Calculated properties

breakdown of Rh(CH2CHCH2)(CO)2* into Rh(CH2CHCH2)(CO)* and CO* on an Rh(111) surface carrying a preadsorbed O layer of 7.9 atoms per nm², cell cross-section 1.01 nm^2 by harmonic transition-state theory on r²SCAN+rVV10//rev-vdW-DF2 (remark: the same calculation in rev-vdW-DF2 missed its lab check on clean surfaces' barriers; the layer rearranges into a higher form than its reference, and a lower one may exist; the saddle has no imaginary mode on a rigid slab; the search may have missed a lower arrangement of the layer; the slab's lower magnetic state isn't used; may be too fast, as any rise to the separated fragments isn't counted) → log10 of the forward rate constant in s⁻¹ (200 °C) 7.6, log10 of the forward rate constant in s⁻¹ (300 °C) 8.5, log10 of the forward rate constant in s⁻¹ (400 °C) 9.2
single Co adatom on Co(0001) with a 3:1 Co:Ga mixed surface layer by RPBE (remark: not checked against measurements; the added element's arrangement is assumed) → hopping diffusion barrier in the easiest direction 0.654 eV
clean AlAs(110) surface, band of the skeletal bend at C bonded to As and three C (mixed with the rock of CH3 bonded to C; the lower in wavenumber of 2 such; 2 modes per cell) at the reacting site after the step AsH2C(CH3)3(g) → AsHC(CH3)3* + H* (at two bonded surface atoms (bare Al and bare As)), supercell cross-section 1.4 nm² by r²SCAN+rVV10 (remark: the product may have lower forms) → share of the named motion in the band 64 %
β-Ga2O3:Ta (C2/m) with [Ta] = 1.6×10²¹ cm⁻³ (4.17% of the Ga sites), neutral dopant in a periodic supercell, site coordinated by 6 O, undoped r2SCAN lattice parameters, C_s site symmetry, without SOC by TASK on r²SCAN geometries (remark: not checked against measurements; dopant states pin the Fermi level, so the carrier count is an estimate) → shift of the valence band edge on doping (aligned at the host's cores) -0.079 eV, spectral weight kept by the valence band edge 95 %, share of the valence band edge on Ta 0.0 %, spin splitting of the valence band edge (minority minus majority) -0.001 eV, shift of the conduction band edge on doping (aligned at the host's cores) 0.048 eV, spectral weight kept by the conduction band edge 73 %
MgZnO2 [Pmc21], Na on Mg's site, an ordered alloy by HSE06 → distance from the Na atom to its nearest neighbour, O (charge +1) 2.11 Å, displacement of the Na atom from the lattice site (charge +1) 0.49 Å, distance from the Na atom to its nearest neighbour, O (charge 0) 2.14 Å, displacement of the Na atom from the lattice site (charge 0) 0.06 Å, distance from the Na atom to its nearest neighbour, O (charge -1) 2.17 Å, displacement of the Na atom from the lattice site (charge -1) 0.02 Å
HfZrO4 (hafnium zirconium oxide) [Pc], Y(Zr)–C(O) center, polar orthorhombic phase, Hf and Zr in alternate (001) planes, charge 0, spin 1/2, on the O site with 2 Hf and 1 Zr at a mean 2.11 Å, about C1 symmetry, nucleus: Hf with 6 O at 2.09 to 2.38 Å and 1 C at 2.21 Å, 2.21 Å from the atom with the most spin by PBEsol on HSE06 geometries (remark: this charge is never the stable one; the isotropic part lacks core polarization) → isotropic ¹⁷⁷Hf hyperfine coupling a 82.4 MHz, axial ¹⁷⁷Hf hyperfine coupling b (A∥ = a + 2b) 10.9 MHz
N on Si's site near the interface of Si3N4 on Si(001), 2.1 Å into the Si from interface 1 by r2SCAN (remark: one site in one model; includes a wider rearrangement of the stack; the same calculation in HSE06 missed its lab check) → transition level above valence band of Si (+1/0) 0.29 eV, transition level above valence band of Si (0/-1) 0.68 eV
Ge–O bond cleavage in Ge(OH)3-OSiH3 (a cluster model of SiGe oxide) by aqueous OH⁻, no further explicit waters, etchant at 1 mol/L, associative path by ωB97M-V/C-PCM//B3LYP-D4 (remark: this method missed its lab check; with so few waters the barrier may be far off) → Gibbs energy barrier at 25 °C (largest rise from the reactants or any minimum reached first) 35.2 kJ/mol, log10 of the Eyring rate per bond in s⁻¹ (25 °C, 1 mol/L of etchant) 6.6
hexagonal La2O3 [P-3m1], Sr(La)–Al(La) center, charge -1, C1 but nearly Cs symmetry, local vibrational mode: the highest of 4, mainly a stretch of O-Al by RPBE at r²SCAN's lattice (remark: its lab check passed, but had no case like this) → harmonic wavenumber 656 cm-1
Ti diffusion along the Σ7 (0001) twist grain boundary in hcp Ru by PBEsol (remark: the same calculation in r2SCAN missed its lab check) → activation energy including any defect formation (along [3-1-20]) 3.61 eV, activation energy including any defect formation (along [-15-40]) 3.61 eV, activation energy in the easiest direction minus the bulk's -1.71 eV, activation energy in the easiest direction minus the bulk's, plus the segregation energy -2.09 eV
second intermediate in the aqueous cleavage of the In-O bond of In(OH)2(H2O)-OIn(OH)2(H2O) (a cluster model of In2O3) by two HF, 3 further explicit waters, etchant at 1 mol/L, its parts already together, a path on which the metal first binds the new group; at this point: with the bond whole and a new group other than water on the metal by ωB97M-V/SMD//B3LYP-D4 → In-O Wiberg bond order (bond to the leaving group) 0.35, intrinsic atomic orbital charge on the central In 1.61 e, intrinsic atomic orbital charge on the leaving O -0.90 e
monoclinic ZrO2 [P2_1/c], Y(Zr)–La(Zr) center, charge -1, spin 1/2, about C1 symmetry, nucleus: O with 1 Zr at 2.08 Å, 1 O at 2.14 Å, 1 Y at 2.17 Å and 1 La at 2.31 Å, with the most spin by DD-PBE0 on HSE06 geometries (remark: this charge is never the stable one) → isotropic ¹⁷O hyperfine coupling a -49.9 MHz, axial ¹⁷O hyperfine coupling b (A∥ = a + 2b) -86.2 MHz, quadrupole coupling eQVzz/h of ¹⁷O -9.31 MHz, net spin on the atom (in its Voronoi cell) 0.528 electrons
Ta4N5 (tantalum nitride) [I4/m], F at a vacancy trap on the Ta sublattice, F coordinated by 2 Ta and 3 N, vacancy formation energy included, F from HF releasing H2, removed Ta referenced to elemental Ta by r2SCAN (remark: not checked against measurements) → solution energy (without zero-point energy) 3.72 eV, solution energy (with zero-point energy) 3.68 eV
an As vacancy near the interface of pseudomorphic In0.5Ga0.5P on GaAs(001), 2.1 Å into the GaAs from interface 1, at a site bonded to 4 Ga by HSE06 (remark: one site in one model) → net spin moment (charge state -2) 1 μB, shortest distance across the vacancy, Ga-Ga (charge state -2) 2.51 Å, largest Hirshfeld spin of one atom, on Ga (charge state -2) 0.19 μB
outward Si diffusion at Al-terminated θ-CuAl2(001), θ = 1.4 Si atoms nm⁻², segregation from the preferred site 2.15–5 Å deep to the preferred surface site by r²SCAN+rVV10 on rescaled rev-vdW-DF2 geometries (remark: not checked against measurements; metastable, as a structure with a displaced host atom lies lower; a lower minimum on the inner side makes the barrier from there higher; the saddle leads to a state with a displaced host atom; not the effective barrier, as the route passes a lower minimum that would trap the atom) → energy of the saddle point relative to the starting site (without zero-point energy) 0.12 eV
Si(111):H (1 H per top Si) + 5.2 HCl/nm², recoil ejection of H from the surface, individual trajectory of hydrogen recoiling perpendicularly outward from 2.27 Å below the slab's highest atom, initial kinetic energy 4.203 eV, 1 H–Si bond to the surface, 0 K, 1.15 nm² cell by r²SCAN molecular dynamics → gain in potential energy (at 1.94 fs) 0.52 eV, gain in potential energy (at 4.11 fs) 1.64 eV, gain in potential energy (at 6.85 fs) 2.70 eV, gain in potential energy (at 11.13 fs) 3.28 eV, gain in potential energy (at 17.61 fs) 3.66 eV, gain in potential energy (at 29.04 fs) 3.91 eV
wurtzite GaN [P63mc], Cd on Ga's site next to interstitial Ga, charge +1, spin 1/2, about Cs symmetry, nucleus: N with 3 Ga at 1.90 to 1.92 Å and 1 Cd at 2.21 Å, 2.73 Å from the atom with the most spin, mean of 2 alike by PBEsol on HSE06 geometries (remark: this charge is never the stable one) → isotropic ¹⁴N hyperfine coupling a 34.7 MHz, axial ¹⁴N hyperfine coupling b (A∥ = a + 2b) 4.44 MHz, quadrupole coupling eQVzz/h of ¹⁴N -0.64 MHz, net spin on the atom (in its Voronoi cell) 0.096 electrons
NO adsorbed on the hydroxylated (010) surface of β-Ga2O3 bearing 5.8 terminal OH/nm² and 5.8 bridging OH/nm², molecular adsorbate, areal density 0.73 nm⁻² by r²SCAN+rVV10 → shortest bond from adsorbate N to surface Ga 2.46 Å, shortest hydrogen bond (O-H···N, from the surface's H to the acceptor) 2.23 Å, largest change in N-O bond length on adsorption -0.001 Å
zinc-blende SiGe, point defect Co(i), an ordered alloy, charge +1, spin 1, about Td symmetry, nucleus: Si with 4 Ge at 2.40 Å, 4.61 Å from the atom with the most spin, mean of 12 alike by r²SCAN on HSE06 geometries (remark: the isotropic part lacks core polarization) → isotropic ²⁹Si hyperfine coupling a -4.53 MHz, axial ²⁹Si hyperfine coupling b (A∥ = a + 2b) -0.70 MHz
thermal ALD of molybdenum films on Mo(111) from MoO2Br2, with H2 as the second reactant, doses: 10 Pa for 2 s then 100 Pa for 10 s, with 5 s purges by a mean-field microkinetic model on rev-vdW-DF2 (worse than guessing on published processes) (remark: this model missed its lab check; a real surface may go on oxidising; rests on which adsorbates are assumed to crowd each other; the precursor may go on decomposing, so the real window may end far lower; the film may be impure; by-products leave only because the model's crowding weakens their binding) → lowest temperature of the ALD window (scanned from 50 to 400 °C) 350 °C, highest temperature of the ALD window (scanned from 50 to 400 °C) 400 °C
gaseous SiMe3(OAc), name: (acetato)trimethylsilane by CCSD(T)//ωB97X-D3(BJ) (remark: not checked against measurements; the ion is at best metastable) → adiabatic electron affinity -0.88 eV, anion vertical detachment energy 1.19 eV
bulk SiGe (F-43m) in which 1.56% of the silicon sites are occupied by vanadium (impurity density 3.7×10²⁰ cm⁻³), ordered alloy, neutral dopants in a periodic supercell, undoped r2SCAN lattice parameters, without SOC by r2SCAN (remark: not checked against measurements) → Fermi level below the valence band edge 0.146 eV, Fermi level below the conduction band edge 0.973 eV
H2O* dissociation to OH* + H* on F/Ir(211) with 14.6 F atoms/nm², cell cross-section 1.09 nm^2 by r²SCAN+rVV10//rev-vdW-DF2 (remark: the same calculation in rev-vdW-DF2 missed its lab check on clean surfaces' barriers; the layer has a lower arrangement that the search missed; the barrier may be too high, as the path starts above the reactants' lowest state; the layer rearranges into a higher form than its reference, and a lower one may exist) → activation barrier from the adsorbed reactant 2.20 eV, energy of the transition state relative to the gas-phase reactant 0.46 eV, energy of the transition state less that on the clean surface, both relative to the gas 0.67 eV
bare Re(0001), ordered monolayer of the carboxylic acid C13H26O2 (R-COOH → RCOO* + ½ H2, R = dodecyl), 5.08 molecules per nm², 1 per cell by r²SCAN+rVV10 on rev-vdW-DF2 geometries (remark: this kind of calculation missed its lab check; such changes were mostly too negative) → change in work function on coating -1.99 eV
cubic Y2O3 [Ia-3], Zr on Y's site next to a vacancy of Y, charge -1, spin 1/2, on the Y site with 6 O at a mean 2.28 Å and the Y site with 6 O at a mean 2.28 Å, about C1 symmetry, nucleus: O with 3 Y at 2.28 to 2.40 Å, with the most spin by r²SCAN on HSE06 geometries (remark: this charge is never the stable one) → quadrupole coupling eQVzz/h of ¹⁷O -14.2 MHz, net spin on the atom (in its Voronoi cell) 0.788 electrons
amorphous In-Ga mixed oxide with a molar In-to-Ga ratio of 1:2, O atom (neighbours Ga at 1.85 Å (which has 4 O), Ga at 1.98 Å (5 O), In at 2.13 Å (5 O); 3.13 Å from the defect) at an O vacancy (charge 0; the missing O was bonded to 4 In; nearest metals In at 1.9 Å, In at 2.1 Å, In at 2.2 Å, Ga at 3.3 Å and In at 3.6 Å), broadened by 1 eV, energy scale aligned to the experimental peak of ZnO by r²SCAN with a full core hole (remark: such values missed their lab check; a learned potential made the glass) → onset of the O K-edge absorption (where the cross-section reaches 0.25 Mb) 531.95 eV, centroid of the O K-edge absorption (over 528 to 548 eV) 538.87 eV, peak energy of the O K-edge absorption (1st of 4 peaks) 533.4 eV, peak energy of the O K-edge absorption (2nd of 4 peaks) 538.4 eV, peak energy of the O K-edge absorption (3rd of 4 peaks) 542.6 eV, peak energy of the O K-edge absorption (4th of 4 peaks) 544.5 eV
BaF2(111), reaction Ba(py)* + pyridine(g) → Ba(py)2* (py = pyridine) at a top Ba atom (originally bonded to 7 F), 1.48 nm^2 surface supercell by ωB97M-V//r²SCAN+rVV10 (remark: not checked against measurements; a state may be metastable) → reaction energy of the ligand's uptake -0.53 eV
exposed (100) plane of delta-phase ZnCl2, reaction ZnI* + Cl* + HI(g) → ZnI2* + HCl(g) at a top Zn atom (originally bonded to 4 Cl), 1.82 nm^2 surface supercell by rev-vdW-DF2//r²SCAN+rVV10 (remark: not checked against measurements) → reaction energy of the ligand's uptake -0.17 eV
θ-Al2O3 [C2/m], N on O's site next to a vacancy of O, charge 0, spin 1/2, on the O site with 3 Al at a mean 1.83 Å and the O site with 4 Al at a mean 1.93 Å, about Cs symmetry, nucleus: Al with 4 O at 1.87 to 1.95 Å and 1 N at 1.89 Å, 3.43 Å from the atom with the most spin, mean of 2 alike by PBEsol on HSE06 geometries (remark: this charge is never the stable one; the isotropic part lacks core polarization) → isotropic ²⁷Al hyperfine coupling a 13.7 MHz, axial ²⁷Al hyperfine coupling b (A∥ = a + 2b) 4.03 MHz
amorphous mixed oxide of indium, gallium and zinc in the atomic proportions 3:1:2, O atom (bonded to 1 In, 1 Ga and 2 Zn; 2.90 Å from the defect) at an O vacancy holding one H (charge -1; as H on metal; the missing O was bonded to 3 In; nearest metals In at 1.9 Å, In at 2.2 Å, In at 2.2 Å, Zn at 3.5 Å and Zn at 3.5 Å) by HSE06 on r²SCAN geometries (remark: such values missed their lab check; a learned potential made the glass; it may ionize in a larger cell; metals trap two of the electrons, and in HSE06 such forms are almost never as stable as charge +1; includes a lasting rearrangement of the glass; the sign means little, as η is near 1) → quadrupole coupling C_Q of ¹⁷O -3.18 MHz
a-InGaZnO4 with 6.9 surface OH sites per nm², band of the O-H stretch of OH bonded to Ga (one mode per cell) at the reacting site after the step O-SiH2(NEt2)* + H2O → O-SiH2(OH)* + HNEt2 (earlier: SiH2(NEt2)2 binds at O-H and loses NEt2 as HNEt2), supercell cross-section 1.2 nm² by r²SCAN+rVV10 (remark: not checked against measurements; one small patch, and a learned potential made the glass; the product may have lower forms) → infrared intensity (per cell, field normal to the surface) 2.5 km/mol
amorphous mixed oxide of indium, gallium and zinc in the atomic proportions 1:1:4, O atom (bonded to 1 Ga and 2 Zn; 3.65 Å from the defect) at an O vacancy holding two H (charge +2; as one H on metal and a hydroxyl; the missing O was bonded to 2 In and 2 Zn; nearest metals In at 1.9 Å, Zn at 2.1 Å, Zn at 2.2 Å, Ga at 3.1 Å and In at 3.2 Å) by HSE06 on r²SCAN geometries (remark: such values missed their lab check; a learned potential made the glass) → quadrupole coupling C_Q of ¹⁷O 5.30 MHz